First-principles data

formula & space group & case & method & remark & isotropic ¹⁴N hyperfine coupling a [MHz] & axial ¹⁴N hyperfine coupling b (A∥ = a + 2b) [MHz] & quadrupole coupling eQVzz/h of ¹⁴N [MHz] & net spin on the atom (in its Voronoi cell) [electrons] \\
\hline
beta-Si3N4 & P63/m & Al on Si's site next to Si on N's site, charge +1, spin 1/2, on the N site with 3 Si at a mean 1.73 Å, about C1 symmetry, nucleus: N with 3 Si at 1.72 to 1.73 Å, 3.09 Å from the atom with the most spin & PBEsol on HSE06 geometries & this charge is never the stable one & 9.90 & 2.29 & -1.89 & 0.048 \\